Computed values

Within rev-vdW-DF2, the band of the symmetric Hf-O stretch of O bonded to two Hf (mixed with the symmetric Hf-O stretch of OH bonded to two Hf; one mode per cell) at the reacting site after the step Hf-O-H* + HfCl4 → Hf-O-HfCl3* + HCl (earlier: HfCl4 binds at O-H and loses Cl as HCl, then H2O replaces the grafted group's Cl with OH, releasing HCl (three times)) on OH-terminated α-cristobalite SiO₂(101) with 4.9 single Si-OH groups per nm² (1.6 nm² supercell) (remark: such values missed their lab check in r2SCAN+rVV10; the product may have lower forms; less sure, as it couples to atoms that were held) is found to have a harmonic wavenumber of 610 cm⁻¹.

A P–Be defect pair (P_In–Be_In) in indium phosphide (InP) (charge 0, Cs symmetry, local vibrational mode: the 3rd highest of 13 found about its light atoms) was studied in r²SCAN (remark: further local modes may be missing), where its harmonic wavenumber equals 397 cm⁻¹ and its ω_harm (64-site cell, 1 k-point) equals 399 cm⁻¹.

F on S's site next to N on S's site in 2H-MoS2 (P63/mmc) (2H polytype, at the measured lattice, charge -1, Cs symmetry, local vibrational mode: the 4th highest of 5, in a phonon gap) was studied in r²SCAN (remark: its lab check passed, but had no case like this), where its harmonic wavenumber equals 264 cm⁻¹ and its harmonic wavenumber after ¹⁴N → ¹⁵N isotopic substitution at the defect N atom equals 264 cm⁻¹.

A gain peak (mostly the symmetric C-H stretch of CH3 bonded to N; the lower in wavenumber of 2 such) in the infrared difference spectrum (after less before, reacting groups only, field normal to the surface, 20 cm-1 line width) of the step Hf(NEtMe)4 → Hf(NEtMe)3* + NEtMe* on clean p(2×2)-reconstructed Ge(100) surface with asymmetric dimers (1.3 nm² supercell) was studied in r²SCAN+rVV10 (remark: the product may have lower forms), where its harmonic wavenumber equals 2935 cm⁻¹.

Within PBEsol at r²SCAN's lattice, B on Mg's site in MgO (Fm-3m) (charge +1, C3v symmetry, local vibrational mode: the highest of 3, 2-fold degenerate) (remark: its lab check passed, but had no case like this) is found to have a harmonic wavenumber of 1130 cm⁻¹.

Ta on Hf's site next to interstitial H in HfO2 (Pca21) (charge 0, C1 symmetry, local vibrational mode: the 3rd highest of 3) was studied in PBEsol at r²SCAN's lattice, where its harmonic wavenumber equals 1141 cm⁻¹.

Within r²SCAN+rVV10, the band of the bend of CH bonded to two C and Hf (mixed with the C-C stretch of CH bonded to two C and Hf; the 4th highest in wavenumber of 6 such; 2 modes per cell) at the reacting site after the step HfCp(NMe2)3 → Hf(C5H5)(NMe2)2* + NMe2* on clean p(2×2)-reconstructed Si(100) surface with asymmetric dimers (1.2 nm² supercell) (remark: the product may have lower forms) is found to have an intensity-weighted band centre (harmonic) of 1031 cm⁻¹ and a harmonic wavenumber after deuteration (H → D) of 787 cm⁻¹.

The band of the Si-H stretch of SiH bonded to three C (the lower in wavenumber of 2 such; one mode per cell) beside the reacting site before the step SiH4(g) → SiH3* + H* (at two bonded surface atoms (bare Si and bare C)) on 4H-SiC(112̄0) slab with H atoms on the remaining surface sites (1.1 nm² supercell) was studied in PBEsol, where its harmonic wavenumber equals 2067 cm⁻¹.

The band of the N-H stretch of hydrogen-bonded NH bonded to two Si (one mode per cell) at the reacting site after the step O-H* + HfCl4 → O-HfCl3* + HCl on β-Si₃N₄(0001) with surface densities of 6.0 nm⁻² for OH and 6.0 nm⁻² for NH (1.5 nm² supercell) was studied in rev-vdW-DF2 (remark: such values missed their lab check in r2SCAN+rVV10; the product may have lower forms), where its harmonic wavenumber equals 3386 cm⁻¹.

Within HSE06 at r²SCAN's lattice, a N–Ga defect pair (N_O–Ga_Ge) in rutile GeO₂ (P4₂/mnm) (charge +4, C1 symmetry, local vibrational mode: the 2nd highest of 2 found about its light atoms, mainly a stretch of O-N) (remark: its lab check passed, but had no case like this) is found to have a harmonic wavenumber of 1302 cm⁻¹.

The band of the C-C stretch of CH3 bonded to C (mixed with the skeletal bend at C bonded to three C and Pt; skeletal bend at Pt bonded to seven C and two Ru; one mode per cell) at the reacting site after the step Pt(MeCp)Me3 → Pt(MeCp)Me2* + Me* on Ru(0001), with a quarter layer of O in hcp hollows (2×2) (1.0 nm² cell) was studied in PBEsol (remark: such values missed their lab check in r2SCAN+rVV10; the product may have lower forms), where its harmonic wavenumber equals 621 cm⁻¹.

The band of the symmetric N-C stretch of CH2 bonded to C and N (mixed with the N-Si stretch of SiH2 bonded to N and O; rock of CH3 bonded to C; the lower in wavenumber of 2 such; one mode per cell) at the reacting site before the step O-SiH2(NEt2)* + H2O → O-SiH2(OH)* + HNEt2 (earlier: SiH2(NEt2)2 binds at O-H and loses NEt2 as HNEt2) on amorphous InGaZnO4 with 6.9 OH per nm² (1.2 nm² cell) was studied in rev-vdW-DF2 (remark: such values missed their lab check in r2SCAN+rVV10; one small patch, and a learned potential made the glass), where its harmonic wavenumber equals 642 cm⁻¹.

Within r²SCAN+rVV10, the band of the Al-C stretch of C bonded to Al and O (one mode per cell) at the reacting site after the step Ru(dmbd)(CO)3 → Ru(dmbd)(CO)2* + CO* (dmbd = 2,3-dimethylbutadiene) on bare (111)-oriented Al (1.1 nm² supercell) (remark: such values missed their lab check in r2SCAN+rVV10; the product may have lower forms) is found to have a harmonic wavenumber of 417 cm⁻¹ and a harmonic wavenumber after deuteration (H → D) of 417 cm⁻¹.

Within PBEsol, the band of the symmetric Mo-C stretch of CH bonded to two C and two Mo (mixed with the Mo-C stretch of CH bonded to two C and Mo; skeletal bend at CH bonded to two C and two Mo; one mode per cell) at the reacting site after the step RuCp2 → Ru(C5H5)* + C5H5* on bare (110)-oriented Mo (1.1 nm² supercell) (remark: such values missed their lab check in r2SCAN+rVV10; the product may have lower forms) is found to have a harmonic wavenumber of 371 cm⁻¹.

A H–B defect pair (Hᵢ–B_Be) in wurtzite BeO (charge -4, C1 symmetry, local vibrational mode: the 2nd highest of 2, a bend or wag of H across its bond to B) was studied in RPBE at r²SCAN's lattice (remark: the structure may be metastable in r2SCAN), where its harmonic wavenumber equals 1195 cm⁻¹.

Within PBEsol at r²SCAN's lattice, N on Se's site next to a vacancy of Se in zinc-blende ZnSe (F-43m) (charge +1, Cs symmetry, local vibrational mode: the 2nd highest of 4) (remark: the structure may be metastable in r2SCAN) is found to have an ω_harm (64-site cell, 1 k-point) of 539 cm⁻¹.

Within PBEsol at r²SCAN's lattice, a Si–Ge defect pair (Si_Al–Ge_Al) in aluminum nitride (AlN) (charge -2, Cs symmetry, local vibrational mode: the only one, mainly a stretch of N-Si) is found to have an ω_harm (72-site cell, 1 k-point) of 1016 cm⁻¹.

A H–Zr defect pair (Hᵢ–Zr_La) in hexagonal La₂O₃ (P3̄m1) (charge 0, C1 but nearly Cs symmetry, local vibrational mode: the highest of 5) was studied in PBEsol at r²SCAN's lattice (remark: the structure may be metastable in r2SCAN), where its ω_harm (70-site cell, 1 k-point) equals 1060 cm⁻¹.

Within PBEsol, the band of the scissor of SiH2 bonded to two Si (mixed with the antisymmetric deformation of SiH3 bonded to Si; one mode per cell) at the reacting site after the step Si2H6(g) → Si2H5* + H* (at the two atoms of one dimer (bare Si and bare Si)) on clean 2×1-reconstructed Si₀.₅Ge₀.₅(001) surface (2.5 nm² supercell) (remark: the product may have lower forms) is found to have a harmonic wavenumber of 854 cm⁻¹.

N on O's site next to W on In's site in bixbyite In2O3 (Ia-3) (charge +2, C1 symmetry, local vibrational mode: the highest of 6, mainly a stretch of W-N) was studied in PBEsol at r²SCAN's lattice (remark: its lab check passed, but had no case like this), where its harmonic wavenumber equals 891 cm⁻¹.

A C–C defect pair (C_O–C_Al) in alpha-Al₂O₃ (R3̄c) (charge 0, C1 symmetry, local vibrational mode: the 3rd highest of 3) was studied in HSE06 at r²SCAN's lattice (remark: its lab check passed, but had no case like this), where its harmonic wavenumber equals 1007 cm⁻¹.

Within HSE06 at r²SCAN's lattice, Li on Ga's site next to Mn on Ga's site in wurtzite GaN (P63mc) (charge -2, Cs symmetry, local vibrational mode: the 3rd highest of 8, in a phonon gap) (remark: its lab check passed, but had no case like this) is found to have a harmonic wavenumber of 502 cm⁻¹.